Mn_Ru substitution at the Σ3 (112)[1-10] STGB in CsCl-type RuAl, segregant areal density 1.15 nm^-2; LDA + Landauer transport (remark: the same calculation in r2SCAN missed its lab check on pure metals' clean boundaries; what a magnetic solute adds depends strongly on the functional; may not be converged); segregation-induced change in GB specific resistance 0.13 fΩ m²; RA 0.748 fΩ m²; R̄ 50.5 %; Landauer conductance per unit area 0.6756 ×10¹⁵ S/m²
single C atom inserted into amorphous TiSi, in one cell, at the most stable site, with nearby atoms Si 1.84, Ti 2.04, Ti 2.09, Ti 2.19, Ti 2.20, Ti 2.32 Å away, without zero-point energy; PBEsol on rescaled r²SCAN geometries (remark: not checked against measurements; a learned potential made the glass); solution energy at the most stable site (per atom, from diamond) -0.61 eV
Al3Ti (I4/mmm), Al-site Cu, 4d Wyckoff site of Al, TiAl3 structure type, Pearson symbol tI8; r²SCAN + defect scattering theory (remark: not checked against measurements); average residual resistivity per at.% over crystal directions, dilute limit 5.82 μΩ cm per at.%; dilute-limit defect resistivity per at.% for current along a 5.39 μΩ cm per at.%; dilute-limit defect resistivity per at.% for current along c 6.68 μΩ cm per at.%
amorphous HfO2 film surface with an areal OH density of 6.7/nm², reaction O-H* + Hf(MeCp)2Me(OMe) → O-Hf(MeCp)2(OMe)* + CH4 (Hf(MeCp)2Me(OMe) = methoxo(methyl)bis(methylcyclopentadienyl)hafnium) at a full inhibitor layer of acetylacetone (enol) (bound by Hacac + OH* → C5H7O2* + H2O; 3.3 per nm²), less one molecule per cell,, cell footprint 1.19 nm²; rev-vdW-DF2//r²SCAN+rVV10 (remark: not checked against measurements; one patch of a glass that a learned potential made); energy change of reaction from isolated reactants to adsorbed products -0.84 eV
Au (Fm-3m), unsupported 0.24-nm-thick nanosheet with (111) faces, made, 1 ML, T = 300 K, I ∥ [1-21]; RPBE on rescaled r²SCAN geometries (remark: not checked against measurements); ballistic electrical conductance per unit width with a rigid -0.2 eV shift of the Fermi level 2.69 G₀/nm; ballistic electrical conductance per unit width with a rigid -0.1 eV shift of the Fermi level 2.74 G₀/nm; ballistic electrical conductance per unit width with a rigid +0.1 eV shift of the Fermi level 2.82 G₀/nm; ballistic electrical conductance per unit width with a rigid +0.2 eV shift of the Fermi level 2.85 G₀/nm
dissociative electron ionisation of an isolated GeF4(OH2) molecule into GeF3(OH2)⁺, atomic fluorine and 2 outgoing electrons; ωB97M-V//ωB97X-D3(BJ) (remark: not checked against measurements); thermochemical threshold at 0 K 12.90 eV
H_i near the SiO2/Si-strained Si0.5Ge0.5(001) interface, 8.4 Å into Si0.5Ge0.5 from interface 1, bonded to 1 Ge + 1 Si at charge +1 and to 1 Si at charge -1; TASK (remark: one site in one model; the same calculation in HSE06 missed its lab check); defect effective U parameter centered on charge state 0 -0.46 eV
fragmentation of surface-bound Zr(CH2)(CH3) into Zr(CH3) and CH2 adsorbates on ZrSi2(021) (Si as the terminating layer, unit cell edges c < a < b); rev-vdW-DF2 (remark: the barrier may be too low, as DFT didn't follow the whole path); breaking Zr-C bond distance at the TS 3.19 angstrom; magnitude of the imaginary frequency at the transition state in the rigid-slab approximation 38 cm⁻¹; transition-state net Bader charge of the adsorbate -0.10 e; zero-point vibrational energy correction to the forward reaction barrier 0.03 eV
MgIn3 (Pm-3m), r2SCAN-optimized geometry; r²SCAN + Boltzmann transport with a constant relaxation time (remark: this method missed its lab check on Hall coefficients for a constant mean free path; the mean Hall coefficient's sign depends on the scattering that is assumed); ordinary RH (295 K, B → 0) -0.204 ×10⁻¹⁰ m³/C
GaMe3 adsorbed on hydroxylated rutile SnO2(110), with 4.7 terminal OH and 4.7 bridging OH per nm², molecularly adsorbed at 0.78 per nm²; r²SCAN+rVV10; net atoms-in-molecules (Bader) charge on the adsorbate -0.03 e; VL shift upon adsorption 0.43 eV
(101) surface of α-cristobalite SiO2 with a single-silanol density of 4.9 nm⁻², Hf atom (in C6H19AlHfN3O2; bonded to O and 3 N) of the adsorbed product of the step Al-O-H* + Hf(NMe2)4 → Al-O-Hf(NMe2)3* + HNMe2 (earlier: AlMe3 monomer binds at O-H and loses Me as CH4, then H2O replaces the grafted group's Me with OH, releasing CH4 (twice)), at a coverage of 0.61/nm²; PBEsol ΔSCF on r²SCAN+rVV10 geometries (remark: its lab check passed, but had no case like this; its calibration, in a metal, may not carry over; the product may have lower forms; less sure for a transition metal in a compound); Hf 4f7/2 core-level binding energy (CLBE, from the surface's pre-adsorption vacuum level, aligned to one measured peak) 20.53 eV
bare, unpassivated (100) MgO, surface Mg atom (bonded to 5 O, and to Cl of the adsorbate; 0.3 Å above the adsorbate-free surface's top heavy atom) beside reacted SiMe3Cl (split into C3H9Si (on O) and Cl (on Mg)), at a coverage of 0.71/nm²; r²SCAN ΔSCF on r²SCAN+rVV10 geometries (remark: its lab check passed, but had no case like this; its calibration, in a metal, may not carry over; other products may be lower); Mg 2p3/2 core-level binding energy (CLBE, from the surface's pre-adsorption vacuum level, aligned to one measured peak) 53.41 eV